First-principles data

PBE+D3(BJ) run on Nb4S7Se (Cm, no. 8) finished: mean distance from the Nb site to its 6 nearest neighbours = 2.482 Å
PBEsol run on Hf3Nb3CN5 (P2/m) finished: mean distance from the Nb site to its 6 nearest neighbours = 2.243 Å
rev-vdW-DF2 run on W2Nb2STe7 (Cm, no. 8) finished: mean distance from the Nb site to its 6 nearest neighbours = 2.759 Å
LDA run on TaNb5N6 (C2/m, no. 12) finished: mean distance from the Nb site to its 6 nearest neighbours = 2.212 Å
PBEsol run on HfNbV2O8 (P2, no. 3) finished: mean distance from the Nb site to its 6 nearest neighbours = 1.984 Å
PBE+D3(BJ) run on NbPtTe4 (P2/m) finished: mean distance from the Nb site to its 6 nearest neighbours = 2.786 Å